OH adsorbate on Mo(110) by rev-vdW-DF2 -> shortest bond from adsorbate O to surface Mo 2.14 Å, O-H bond length within the adsorbate 0.97 Å